Calculated properties

Calculations on KCu4S3 (P4/mmm) with r²SCAN yield a nearest neighbours (Cu–S) of 2.30 Å and a nearest neighbours (K–S) of 3.33 Å.
With r2SCAN+rVV10, we obtain for BiCa$_3$P (Pnma, no. 62) (temp. 300 K) a frequency below which heat is carried in 100 nm grains (50%) of 143 cm-1 and a frequency below which heat is carried in 100 nm grains (90%) of 246 cm-1.
With r2SCAN+U+rVV10, we obtain for Cl$_3$V (P-1, no. 2) a nearest neighbours (V–Cl) of 2.33 Å.
With r²SCAN, we obtain for AsFHfO$_4$ (C2/m, no. 12) a band gap's slope at 300 K (by thermal expansion) of -0.08 meV/K, a band gap's zero point shift (by thermal expansion) of -41 meV and a band gap's shift at 300 K (by thermal expansion) of -50 meV.